First-principles data

## Ta6CN2 (10-11) [P-31m], terminated by Ta over N, Ta and C
r²SCAN results
electron work function: 3.40 eV

## La2Au [Pnma], (101) surface, ending in Au over La
r²SCAN results
electron work function: 2.85 eV

## SrGe2 [P-3m1], (0001) surface, ending in half a plane of Sr over Ge
r²SCAN results
electron work function: 2.26 eV

## CoSb2 [Pnnm], (101) surface, ending in Sb over Co
r²SCAN results
electron work function: 4.65 eV

## CaCr2Al20 (1 1 1) [Fd-3m], terminated by 3 Al over 3 Al and 6 Al
r²SCAN results
electron work function: 4.40 eV

## Co3GaGe2 [P6/mmm], (0001) surface, ending in Co3Ga over 2 Ge
r²SCAN results
electron work function: 4.93 eV

## SrHgPb (10-10) [P63mc], terminated by HgPb over HgPb
r²SCAN results
electron work function: 4.35 eV

## Ca3Ag2Al7 (0001) [R-3m], terminated by Al over Ca
r²SCAN results
electron work function: 3.78 eV

## InSn2Sb (1 1 2) [I-42d], terminated by InSb over 2 Sn
r2SCAN+rVV10 results
electron work function: 4.13 eV

## Sc5SiS4 (0 0 1) [I4/m], terminated by Sc5SiS4 over Sc5SiS4
r²SCAN results
electron work function: 3.06 eV

## FeCoB (0 0 1) [Fmmm], terminated by Co over 2 B
r²SCAN results
electron work function: 4.49 eV

## zinc-blende CoN (1 1 0), terminated by a half-occupied layer of CoN over CoN
r²SCAN results
electron work function: 5.02 eV

## YbPdIn2 (0 1 0) [Cmcm], terminated by Pd over 2 In
r²SCAN results
electron work function: 4.16 eV

## Fe14CoAl (0 0 1) [Cmmm], terminated by Fe2CoAl over 4 Fe
r²SCAN results
electron work function: 4.73 eV

## Lu2BiO2 (0 0 1) [I4/mmm], terminated by Bi over Lu
r²SCAN results
electron work function: 4.90 eV

## Sc6Se2S3 [C2/m], (001) surface, ending in 2 Se over 3 Sc
r²SCAN results
electron work function: 5.06 eV

## CaAuSb (10-12) [P63mc], terminated by a half-occupied layer of Au over Sb
r²SCAN results
electron work function: 3.80 eV

## Au2NbVS4 (10-10) [P-6m2], terminated by V over Au2S4
r²SCAN results
electron work function: 4.77 eV

## Y2Fe17C3 [R-3m], (10-11) surface, ending in Fe over Fe and Fe4C
r²SCAN results
electron work function: 4.07 eV

## SrMgAu2Ga2 [P-3m1], (10-11) surface, ending in Au over Ga
r²SCAN results
electron work function: 3.89 eV

## L12 CrPt3 (1 1 0) [Pm-3m], terminated by CrPt over 2 Pt
r²SCAN results
electron work function: 4.37 eV

## LaCu7O12 (2 1 1) [Im-3], terminated by O over LaCu (out of LaCu3), O, O and O
r²SCAN results
electron work function: 5.25 eV

## Y3Mg3Ir2Pt (11-20) [P-62m], terminated by 2 Mg over Ir2Pt
r²SCAN results
electron work function: 3.62 eV

## HoAu [Pm-3m], (100) surface, ending in Au over Ho
r²SCAN results
electron work function: 4.41 eV

## fcc Cs (1 0 0), terminated by a half-occupied layer of Cs over Cs
r²SCAN results
electron work function: 1.91 eV
expt.: Cs (Im-3m): work function = 1.93 eV (average value)

## Zr5AgSn3 (10-11) [P63/mcm], terminated by Zr over Sn
r²SCAN results
electron work function: 3.71 eV

## Sc2Mg2CuAgAu2 (0 0 1) [P-4m2], terminated by a half-occupied layer of AgAu over ScMg
r²SCAN results
electron work function: 4.05 eV

## full-Heusler Ru2VGa (1 1 1), terminated by Ga over Ru
r²SCAN results
electron work function: 5.02 eV

## NbRh2Cu (1 0 0) [P4/mmm], terminated by RhCu over NbRh
r²SCAN results
electron work function: 4.45 eV

## Ca2Cu (1 0 0) [Pnma], terminated by Cu over 2 Ca
r2SCAN+rVV10 results
electron work function: 2.95 eV

## AgIn3As2Se2 (1 0 0) [P-4m2], terminated by In2AsSe over AgInAsSe
r2SCAN+rVV10 results
electron work function: 4.06 eV

## MgAu2Ga (10-12) [P63/mmc], terminated by a half-occupied layer of Au over MgAu
r²SCAN results
electron work function: 4.14 eV